DFT results

At the r²SCAN level, amorphous Zn49In24Sn14Ga13 oxide (remark: a learned potential made the glass) shows a static dielectric constant of 13.3. At the r2SCAN+rVV10 level, amorphous Al35B27Si26Y12 oxide (remark: a learned potential made the glass) shows a density of 2.860 g/cm³, a Young's modulus of 79.3 GPa, a mean coordination of the cations of 4.16, a mean bond length of 1.766 Å and a formation energy of -3.03 eV/atom. According to r2SCAN+rVV10, melt-quenched amorphous Al-Zr-Sr-O-N (cation ratio Al:Zr:Sr = 76:15:9, N/(N+O) = 0.06) (remark: a learned potential made the glass) has a density of 3.705 g/cm³, a Young's modulus of 138 GPa, a mean coordination of the cations of 4.96, a mean bond length of 1.972 Å and a formation energy of -3.17 eV/atom. According to r2SCAN+rVV10, amorphous Hf43Al38Sc19 oxide (remark: a learned potential made the glass) has a density of 6.603 g/cm³, a Young's modulus of 159 GPa, a mean coordination of the cations of 5.79, a mean bond length of 2.024 Å and a formation energy of -3.57 eV/atom. At the r2SCAN+rVV10 level, amorphous B44Si42Zr14 oxide (remark: a learned potential made the glass) shows a density of 2.563 g/cm³, a Young's modulus of 47.4 GPa, a mean coordination of the cations of 3.77, a mean bond length of 1.613 Å and a formation energy of -2.87 eV/atom. At the r2SCAN+rVV10 level, melt-quenched amorphous Ge–Sb–Te–Se (10 at.% Ge, 48 at.% Sb, 27 at.% Te and 15 at.% Se) (remark: a learned potential made the glass) shows a density of 5.718 g/cm³, a Young's modulus of 24.4 GPa, a mean coordination of 2.81, a mean bond length of 2.789 Å and a formation energy of 0.00702 eV/atom. According to HSE, melt-quenched amorphous germanium-tellurium (20 at.% Ge and 80 at.% Te) (remark: a learned potential made the glass) has a theoretical gap without tail states of 1.27 eV. At the r2SCAN with HSE06's shift level, melt-quenched amorphous Si0.714B0.114N0.171:H (30 at.% H, 2.081 g/cc) (remark: a learned potential made the glass; this method failed a lab check: refractive index) shows a refractive index at 633 nm of 3.249. At the r2SCAN with HSE06's shift level, melt-quenched amorphous Ge–As–S (20 at.% Ge, 49 at.% As and 31 at.% S) (remark: a learned potential made the glass; this method failed a lab check: Tauc gap, between like materials) shows a theoretical Tauc gap of 1.14 eV. According to r²SCAN, amorphous Al59Sr41 oxide (remark: a learned potential made the glass) has a static dielectric constant of 10.3. According to r2SCAN+rVV10, melt-quenched amorphous Si0.47B0.27Al0.26Ox (remark: a learned potential made the glass) has a density of 2.224 g/cm³, a Young's modulus of 60.1 GPa, a mean coordination of the cations of 3.77, a mean bond length of 1.604 Å and a formation energy of -2.89 eV/atom. According to a learned potential, melt-quenched amorphous Al-Si-Sc-O-N (cation ratio Al:Si:Sc = 36:35:29, N/(N+O) = 0.21) has a density of 3.057 g/cm³, a number density of 82.41 atoms/nm³ and a mean coordination of the cations of 4.615. At the r2SCAN with HSE06's shift level, melt-quenched amorphous Sn0.58In0.36Al0.06Ox (remark: a learned potential made the glass) shows a theoretical Tauc gap of 2.20 eV and a refractive index at 633 nm of 2.083. At the r²SCAN level, amorphous Al80Si13B7 oxynitride with 50% N (remark: a learned potential made the glass) shows a static dielectric constant of 9.38. According to r2SCAN+rVV10, melt-quenched amorphous Zn0.5Si0.3Ge0.2Ox (remark: a learned potential made the glass) has a density of 4.052 g/cm³, a Young's modulus of 66.5 GPa, a mean coordination of the cations of 4.11, a mean bond length of 1.833 Å and a formation energy of -2.10 eV/atom. According to r2SCAN with HSE06's shift, melt-quenched amorphous Zn0.5Hf0.25Mg0.25Ox (remark: a learned potential made the glass) has a refractive index at 633 nm of 1.951. According to r2SCAN with HSE06's shift, melt-quenched amorphous Bi0.57Nb0.25Ga0.18Ox (remark: a learned potential made the glass) has a theoretical Tauc gap of 3.59 eV and a refractive index at 633 nm of 2.286. According to r2SCAN+rVV10, melt-quenched amorphous Hf-Al-Y-O-N (cation ratio Hf:Al:Y = 56:30:14, N/(N+O) = 0.22) (remark: a learned potential made the glass) has a density of 7.306 g/cm³, a Young's modulus of 148 GPa, a mean coordination of the cations of 5.50, a mean bond length of 2.074 Å and a formation energy of -3.12 eV/atom. According to r2SCAN+rVV10, melt-quenched amorphous As–S (15 at.% As and 85 at.% S) (remark: a learned potential made the glass) has a density of 2.349 g/cm³, a Young's modulus of 9.89 GPa, a mean coordination of 2.14, a mean bond length of 2.149 Å and a formation energy of 0.0409 eV/atom. At the r2SCAN+rVV10 level, amorphous Zn39Hf27In22Zr12 oxide (remark: a learned potential made the glass) shows a density of 7.167 g/cm³, a Young's modulus of 116 GPa, a mean coordination of the cations of 5.36, a mean bond length of 2.087 Å and a formation energy of -2.59 eV/atom. According to r2SCAN with HSE06's shift, amorphous N41Si30H29 at 2.183 g/cm³ (remark: a learned potential made the glass; this method failed a lab check: refractive index) has a refractive index at 633 nm of 1.862. At the r2SCAN with HSE06's shift level, melt-quenched amorphous Zr-Hf-O-N (cation ratio Zr:Hf = 54:46, N/(N+O) = 0.25) (remark: a learned potential made the glass) shows a theoretical Tauc gap of 3.62 eV and a refractive index at 633 nm of 2.342. At the r²SCAN level, amorphous Al67Li20Ti13 oxide (remark: a learned potential made the glass) shows a static dielectric constant of 9.79. At the r2SCAN+rVV10 level, melt-quenched amorphous Hf0.38Al0.37Y0.25Ox (remark: a learned potential made the glass) shows a density of 6.451 g/cm³, a Young's modulus of 133 GPa, a mean coordination of the cations of 5.78, a mean bond length of 2.083 Å and a formation energy of -3.59 eV/atom.